Computed values

Formula & Case & Theory & Remark & Result \\
\hline
amorphous In-Ga oxide (In:Ga = 1:2) & O atom (bonded to 1 In and 2 Ga; 3.05 Å from the defect) at an O vacancy (charge +2; the missing O was bonded to 2 In and 1 Ga; nearest metals Ga at 2.1 Å, In at 2.4 Å, In at 2.7 Å, Ga at 3.0 Å and Ga at 3.4 Å) & HSE06 on r²SCAN geometries & such values missed their lab check; a learned potential made the glass & quadrupole coupling C_Q of ¹⁷O 6.32 MHz \\
amorphous InGaZnO4 (cooled at 270 K/ps) & O atom (bonded to 3 In; 3.28 Å from the defect) at an O vacancy holding one H (charge +1; as H on metal; the missing O was bonded to 2 In and 1 Ga; nearest metals Ga at 1.9 Å, In at 2.1 Å, In at 2.5 Å, Ga at 3.5 Å and In at 3.5 Å) & DFT (r2SCAN) & such values missed their lab check; a learned potential made the glass & quadrupole coupling C_Q of ¹⁷O 4.13 MHz; field-gradient asymmetry η 0.57 \\
Ga-Zn-O in the amorphous phase (Ga:Zn at. ratio 1:1) & O atom (bonded to 1 Ga and 2 Zn; 3.23 Å from the defect) at interstitial H (charge +1; as a hydroxyl; nearest metals Ga at 2.3 Å, Zn at 2.3 Å, Ga at 2.4 Å, Ga at 2.6 Å and Zn at 2.8 Å) & HSE06 on r²SCAN geometries & such values missed their lab check; a learned potential made the glass & quadrupole coupling C_Q of ¹⁷O 5.42 MHz \\
amorphous InGaZnO_x (In/Ga/Zn molar ratio 2/1/1) & O atom (bonded to 3 In at 2.07 to 2.11 Å), defect-free, quenched sample 3 & r²SCAN with semicore states & such values missed their lab check; a learned potential made the glass & quadrupole coupling C_Q of ¹⁷O 3.79 MHz \\
amorphous InGaZnO_x (In/Ga/Zn molar ratio 3/1/2) & O atom (bonded to 2 In and 2 Zn at 1.95 to 2.17 Å), defect-free, quenched sample 7 & HSE06 on r²SCAN geometries & such values missed their lab check; a learned potential made the glass & quadrupole coupling C_Q of ¹⁷O 1.65 MHz \\
In-Zn-O in the amorphous phase (In:Zn at. ratio 1:3) & O atom (bonded to 3 Zn at 1.89 to 1.92 Å), defect-free, quenched sample 1 & LAK on r²SCAN geometries & such values missed their lab check; a learned potential made the glass & quadrupole coupling C_Q of ¹⁷O 3.55 MHz \\
amorphous InGaZnO_x (In/Ga/Zn molar ratio 2/1/2) & O atom (of a hydroxyl; neighbours Zn at 1.94 Å (which has 4 O), Ga at 2.14 Å (5 O), In at 2.25 Å (4 O); H at 1.001 Å; 1.0 Å from the defect) at interstitial H (charge -1; as a hydroxyl; nearest metals Zn at 2.4 Å, Ga at 2.5 Å, Ga at 2.6 Å, In at 2.8 Å and Ga at 2.8 Å) & DFT (r2SCAN) & such values missed their lab check; a learned potential made the glass; the structure isn't a minimum in HSE06; it may ionize in a larger cell; metals trap two of the electrons, and in HSE06 such forms are almost never as stable as charge +1; includes a lasting rearrangement of the glass & quadrupole coupling C_Q of ¹⁷O -3.75 MHz; field-gradient asymmetry η 0.34 \\
amorphous InGaZnO_x (In/Ga/Zn molar ratio 1/3/2) & O atom (bonded to 1 In, 1 Ga and 2 Zn at 1.88 to 2.18 Å), defect-free, quenched sample 5 & DFT (r2SCAN) & such values missed their lab check; a learned potential made the glass & quadrupole coupling C_Q of ¹⁷O 2.44 MHz; field-gradient asymmetry η 0.80 \\